Computed values

monoclinic LiPaTe3Tl (space group P21/m)
functional: r²SCAN+rVV10 shifted to the HSE06 gap
n(0): 2.61
electronic dielectric constant: 6.84
refractive index n (λ = 589 nm): 2.84
long-wavelength Δn: 0.142
Δn at 589 nm: 0.211
energy at which direct absorption first reaches 1 per micrometre: 2.25 eV